DFT results

Ca₈Rh (111) [Fm3̄m, cubic], film 6.4 angstroms in thickness; GGA-PBEsol; γ_surf: 0.43 J m⁻²